Calculated properties

Calculations on Ba<sub>4</sub>SrCaN<sub>2</sub>Bi<sub>2</sub> [Cmmm] with r2SCAN yield a ΔE<sub>f</sub> of -1.01 eV atom⁻¹.
With CHGNet 0.3.0 (machine-learned potential), we obtain for Mn<sub>6</sub>O [P-31m] (under uniaxial strain of -1.5% in the [11-20] direction) (remark: doubtful: it relaxed to a cell whose proportions differ from the given one's by over 8%) an elastic strain energy of 0.999 meV per atom and a σ (uniaxial, tension positive) of -2.279 GPa.
Calculations on Ti<sub>6</sub>O [P-31m] (under uniaxial strain of -1% in the [0001] direction) with HSE06 yield a calculated electronic band gap of 0.00 eV.
Calculations on ZnPd<sub>2</sub>Ca<sub>2</sub> [Immm] (shear strain of +3.6% between the [010] and [100] directions) with r2SCAN+D3(BJ) yield an average DOS within approximately ±0.2 eV of the Fermi level of 0.394 states/eV per atom, an elastic strain energy of 3.135 meV per atom and a shear stress of 1.398 GPa.